Simulation summary

Compound, Symmetry, Functional, Remark, Net moment [μB per atom]
Ti₂Fe₄AlSb, P4/mmm, BEEF-vdW, -, 0.0
Zr₄C₂PCl₂, P6₃/mmc, r²SCAN, -, 0.0
Cu₄CdFeIn₂Te₈, P4̄, r²SCAN, the magnetic order is undecided, 0.3
Hf₂GeSiO₈, I4̄m2, r²SCAN, -, 0.0
BiMnO(PO₄), P2₁/c, r2SCAN+U, -, 0.0
HfMoC2, R3m, r²SCAN, -, 0.0
SiSe2, P-4m2, HSE06+D3, -, 0.0
BiZn₇O₃F₁₃, P2₁, r2SCAN+rVV10, -, 0.0
CaLaCoCuGe₂N₂, Pmm2, r²SCAN, the magnetic order is undecided, 0.0
ErZnAl, P6₃mc, r²SCAN, 4f moments left out, 0.0
Ni₂GaSn, P2₁, r2SCAN+rVV10, -, 0.0
SrPdSe, F4̄3m, r²SCAN, -, 0.0